Computed values

| crystal | symmetry | method | remark | result |
|---|---|---|---|---|
| CaSb2TiO6 | R3 | rev-vdW-DF2+U | doubtful | hole mass (harmonic mean over directions) 5.949 m_e |
| Sb4Se4BrCl3 | P3m1, no. 156 | r2SCAN meta-GGA | - | hole mass (harmonic mean over directions) 1.028 m_e |
| NaIn3Sb2Te2 | P-4m2, no. 115 | r2SCAN meta-GGA | - | hole mass (harmonic mean over directions) 0.192 m_e |
| RbInO2 | R-3m | TASK | doubtful | hole mass (harmonic mean over directions) 1.512 m_e |
| ordered AlAs0.5Sb0.5 | P-4m2, no. 115 | GGA-PBEsol | - | hole mass (harmonic mean over directions) 0.188 m_e; shear modulus (Hill average) 33.17 GPa; Young's modulus (Hill average) 84.37 GPa; elastic constant C11 112.5 GPa; elastic constant C12 26.24 GPa |
| K2NaLiSSe | Pmm2, no. 25 | r²SCAN+D3(BJ) | doubtful | hole mass (harmonic mean over directions) 1.335 m_e |
| LiNbTeO6 | R3, no. 146 | r2SCAN meta-GGA | - | hole mass (harmonic mean over directions) 2.808 m_e |
| Be2RuH6 | Fm-3m, no. 225 | EV93 | - | hole mass (harmonic mean over directions) 0.496 m_e |
| HgGeF6 | R-3, no. 148 | PBEsol+D3 | - | hole mass (harmonic mean over directions) 2.748 m_e; shear modulus (Hill average) 16.60 GPa; Young's modulus (Hill average) 44.06 GPa; elastic constant C11 65.38 GPa; elastic constant C12 23.70 GPa |
| ScBN2 | R3m | TM | - | hole mass (harmonic mean over directions) 0.671 m_e |
| Ca2Au2SeTeF2 | P4mm, no. 99 | DFT-LDA | doubtful | hole mass (harmonic mean over directions) 0.873 m_e |
| Sc3In2GaN6 | P-3m1, no. 164 | r²SCAN+rVV10 | - | hole mass (harmonic mean over directions) 0.634 m_e |